DFT results

1. zinc-blende AlP (F-43m), Cl on P's site, charge +2: DFT (PBEsol) d_Cl–Al (4 nearest Al) 2.64 angstrom, longitudinal force constant ΦL(Cl–Al) for the 4 Al atoms nearest to Cl -0.3 eV/Å²
2. wurtzite AlN, Cl_N, uncharged defect, chlorine relaxed away from the ideal site: r2SCAN meta-GGA shortest Cl–Al distance among the neighbors of Cl and of its initial site 2.12 angstrom, radial force constant for the shortest Cl–Al contact (counting Al atoms neighbouring Cl or its unrelaxed site) 10.7 eV/Å², chlorine–aluminum separation (2nd–4th closest Al atoms neighbouring Cl or its initial position) 2.35 angstrom, radial force constant for the 2nd to 4th shortest Cl–Al contacts (counting Al atoms neighbouring Cl or its unrelaxed site) 3.7 eV/Å²